Simulation summary

- a-HfO2 (6.7 OH/nm²), tetraisopropoxohafnium adsorbed on a full inhibitor layer of aniline (bound by aniline + OH* → C6H6N* + H2O; 4.2 per nm²), lateral cell area 1.19 nm², under 10 Pa of gas: transition-state theory on r2SCAN+rVV10 (remark: not checked against measurements; crowded by its periodic images; one patch of a glass that a learned potential made; with estimated vibrations) log10 of the equilibrium fractional coverage by the intact molecule, ignoring reactions (250 °C) -6.8
- amorphous SiO2 surface with a Si-CH3 density of 4.1 nm⁻², (1-ethyl-1,4-cyclohexadiene)(ethylbenzene)ruthenium adsorbed, lateral cell area 1.45 nm², under 10 Pa of gas: transition-state theory on r2SCAN+rVV10 (remark: not checked against measurements; one patch of a glass that a learned potential made; the slab may have a lower form) log10 of the equilibrium fractional coverage by the intact molecule, ignoring reactions (250 °C) -8.3
- clean TiN(100) surface, MoO2Cl2 adsorbed on a full inhibitor layer of 1-octanethiol (bound by OctSH → C8H17S* + ½ H2; 5.6 per nm²), less one molecule per cell,, lateral cell area 1.78 nm², under 10 Pa of gas: transition-state theory on rev-vdW-DF2//r2SCAN+rVV10 (remark: not checked against measurements; the adsorbed precursor has a lower state, perhaps behind a barrier; the reference layer relaxed to a lower form; with estimated vibrations) log10 of the equilibrium fractional coverage by the intact molecule, ignoring reactions (400 °C) -10.4
- clean Cu(111), H2 adsorbed on a full inhibitor layer of isopropanol (bound by iPrOH → C3H7O* + ½ H2; 3.4 per nm²), lateral cell area 1.48 nm², under 10 Pa of gas: transition-state theory on rev-vdW-DF2//r2SCAN+rVV10 (remark: r2SCAN+rVV10 missed its lab check on layers' densities and losses) log10 of the equilibrium fractional coverage by the intact molecule, ignoring reactions (250 °C) -8.5
- a-Ta2O5 (4.7 OH/nm²), H2O adsorbed on a full inhibitor layer of ethanol (bound by EtOH + OH* → C2H5O* + H2O; 4.7 per nm²), lateral cell area 1.27 nm², under 10 Pa of gas: transition-state theory on optB88-vdW//r2SCAN+rVV10 (remark: r2SCAN+rVV10 missed its lab check on layers' densities and losses; one patch of a glass that a learned potential made; the slab has a lower form) log10 of the equilibrium fractional coverage by the intact molecule, ignoring reactions (250 °C) -6.3
- clean W(110), dicarbonyl(methylcyclopentadienyl)(nitrosyl)molybdenum adsorbed on a full inhibitor layer of aniline (bound by aniline → C6H6N* + ½ H2; 2.7 per nm²), less one molecule per cell,, lateral cell area 1.48 nm², under 10 Pa of gas: transition-state theory on rev-vdW-DF2//r2SCAN+rVV10 (remark: not checked against measurements; with estimated vibrations) log10 of the equilibrium fractional coverage by the intact molecule, ignoring reactions (250 °C) -9.0
- clean Ru(0001), bis(hexafluoroacetylacetonato)copper adsorbed, lateral cell area 1.57 nm², under 10 Pa of gas: transition-state theory on rev-vdW-DF2//r2SCAN+rVV10 (remark: this method missed its lab check on desorption; crowded by its periodic images; the adsorbed molecule has a nearly broken bond) log10 of the equilibrium fractional coverage by the intact molecule, ignoring reactions (250 °C) 0.0
- (0001)-oriented 4H-SiC whose topmost Si atoms each carry one OH, tetrakis(ethylmethylamido)hafnium adsorbed, lateral cell area 1.80 nm², under 10 Pa of gas: transition-state theory on rev-vdW-DF2//r2SCAN+rVV10 (remark: not checked against measurements; on the hexagonally stacked one of this polytype's two terraces) log10 of the equilibrium fractional coverage by the intact molecule, ignoring reactions (250 °C) -10.2
- amorphous Al2O3 with 7.2 OH per nm², WF6 adsorbed on a full inhibitor layer of (dimethylamino)trimethylsilane (bound by SiMe3(NMe2) + H* → SiC3H9* + C2H7N; 2.7 per nm²), 1.11 nm² cell, gas at 10 Pa: transition-state theory on r2SCAN+rVV10 (remark: not checked against measurements; one patch of a glass that a learned potential made; the slab has a lower form; with estimated vibrations) log10 of the equilibrium fractional coverage by the intact molecule, ignoring reactions (400 °C) -9.1
- (2×1)-reconstructed Si(100) with each dimer capped by one NH2 and one H (NH2 groups all on the same side of the row), MoO2Cl2 adsorbed on a full inhibitor layer of butanethiol (bound by BuSH + NH2* → C4H9S* + NH3; 3.4 per nm²), lateral cell area 1.18 nm², under 10 Pa of gas: transition-state theory on HSE06-D3(BJ)//r2SCAN+rVV10 (remark: not checked against measurements; with estimated vibrations) log10 of the equilibrium fractional coverage by the intact molecule, ignoring reactions (400 °C) -9.6
- native oxide of tungsten, modeled as amorphous WO3 with 4.1 OH per nm², HfCl4 adsorbed on a full inhibitor layer of butylphosphonic acid (bound by BuPO3H2 + OH* → PC4H10O3* + H2O; 1.4 per nm²), lateral cell area 1.46 nm², under 10 Pa of gas: transition-state theory on ωB97M-V//r2SCAN+rVV10 (remark: not checked against measurements; one patch of a glass that a learned potential made; the adsorbed precursor has a lower state, perhaps behind a barrier; with estimated vibrations) log10 of the equilibrium fractional coverage by the intact molecule, ignoring reactions (250 °C) -1.9
- non-crystalline Si3N4 with 4.3 surface NH2 and 4.3 surface NH per square nanometer, bis(1-dimethylamino-2-propoxo)copper adsorbed, lateral cell area 2.33 nm², under 10 Pa of gas: transition-state theory on ωB97M-V//r2SCAN+rVV10 (remark: not checked against measurements; one patch of a glass that a learned potential made; the slab has a lower form) log10 of the equilibrium fractional coverage by the intact molecule, ignoring reactions (250 °C) -1.6
- OH-covered wurtzite CoO(0001) (5.7 bridging OH/nm²) as a model for the native oxide on Co, MoO2Cl2 adsorbed on a full inhibitor layer of aniline (bound by aniline + OH* → C6H6N* + H2O; 3.6 per nm²), lateral cell area 1.40 nm², under 10 Pa of gas: transition-state theory on r2SCAN+rVV10 (remark: not checked against measurements; with estimated vibrations) log10 of the equilibrium fractional coverage by the intact molecule, ignoring reactions (400 °C) -0.1
- Mo(110), with half a layer of O in threefold hollows (2×1), MoF6 adsorbed, 1.12 nm² cell, gas at 10 Pa: transition-state theory on r2SCAN+rVV10 (remark: not checked against measurements; includes a rearrangement of the surface) log10 of the equilibrium fractional coverage by the intact molecule, ignoring reactions (250 °C) 0.0
- amorphous MoO3, OH coverage 4.1 nm⁻² (native MoOx model), H2 adsorbed on a full inhibitor layer of 3-hexyne (bound by hexyne + H* → C6H11*; 2.7 per nm²), lateral cell area 1.46 nm², under 10 Pa of gas: transition-state theory on HSE06-D3(BJ)//r2SCAN+rVV10 (remark: r2SCAN+rVV10 missed its lab check on layers' densities and losses; one patch of a glass that a learned potential made) log10 of the equilibrium fractional coverage by the intact molecule, ignoring reactions (250 °C) -8.3
- hydroxylated monoclinic ZrO2(-111) facet bearing 4.5 bridging OH groups per square nanometer, (1,3-cyclohexadiene)(p-cymene)ruthenium adsorbed, lateral cell area 1.33 nm², under 10 Pa of gas: transition-state theory on HSE06-D3(BJ)//r2SCAN+rVV10 (remark: not checked against measurements) log10 of the equilibrium fractional coverage by the intact molecule, ignoring reactions (250 °C) -1.6